Computed values

CHGNet 0.3.0 (machine-learned potential) gives Co$_{6}$TiGe$_{6}$ in P6/mmm (-3.6% biaxial strain in the (11-20) plane, other dimensions held) an energy relative to the unstrained cell of 44.63 meV/atom and a mean in-plane stress, positive in tension of -16.57 GPa. r²SCAN predicts that BaLiAs in P$\bar{6}$m2 (+2.4% biaxial strain in the (0001) plane) has an energy relative to the unstrained cell of 7.942 meV/atom and a mean in-plane stress, positive in tension of 2.042 GPa. MACE-MPA-0 (machine-learned potential) predicts that RuBiO$_{3}$ in R3c (+3% biaxial strain in the (0001) plane, other dimensions held) has an energy relative to the unstrained cell of 23.22 meV/atom and a mean in-plane stress, positive in tension of 8.996 GPa. PET-OMAD-S (machine-learned potential) predicts that Al$_{8}$YCa in Cmmm (+2.4% uniaxial strain along [010], other dimensions held) has an energy relative to the unstrained cell of 3.818 meV/atom and a uniaxial stress, positive in tension of 2.460 GPa. PET-OMat-S+D3(BJ) (machine-learned potential) predicts that ordered Ge$_{0.25}$Si$_{0.75}$O$_{2}$ in C2 (+1% biaxial strain in the (100) plane) has an energy relative to the unstrained cell of 0.408 meV/atom and a mean in-plane stress, positive in tension of 0.448 GPa. CHGNet 0.3.0 (machine-learned potential) gives BaSrTiRuO6 in P4mm (-0.75% biaxial strain in the (110) plane) an energy relative to the unstrained cell of 1.163 meV/atom and a mean in-plane stress, positive in tension of -1.950 GPa. GGA-PBEsol predicts that ordered Ge$_{1.5}$Si$_{1.5}$N$_{4}$ in Imm2 (-1.5% biaxial strain in the (001) plane) (remark: doubtful) has an energy relative to the unstrained cell of 7.100 meV/atom. SevenNet-l3i5 (machine-learned potential) gives AlCeGe in I4$_{1}$md (+3% uniaxial strain along [100]) an energy relative to the unstrained cell of 4.564 meV/atom and a uniaxial stress, positive in tension of 2.243 GPa. SevenNet-0+D3(BJ) (machine-learned potential) gives MnKRbF$_{4}$ in I4mm (+3% biaxial strain in the (100) plane, other dimensions held) an energy relative to the unstrained cell of 8.456 meV/atom and a mean in-plane stress, positive in tension of 2.326 GPa. PET-OMat-S (machine-learned potential) gives Zn$_{4}$RbAs$_{3}$ in P4/mmm (-0.75% biaxial strain in the (001) plane) an energy relative to the unstrained cell of 0.596 meV/atom and a mean in-plane stress, positive in tension of -0.535 GPa. CHGNet 0.3.0 (machine-learned potential) gives BaSrTi2O6 in Fm-3m (-1% biaxial strain in the (111) plane) an energy relative to the unstrained cell of 2.492 meV/atom and a mean in-plane stress, positive in tension of -3.176 GPa. rev-vdW-DF2 predicts that RuO$_{4}$ (ruthenium tetroxide) in C2/c (-1.5% biaxial strain in the (100) plane) has an energy relative to the unstrained cell of 1.090 meV/atom and a mean in-plane stress, positive in tension of -0.435 GPa.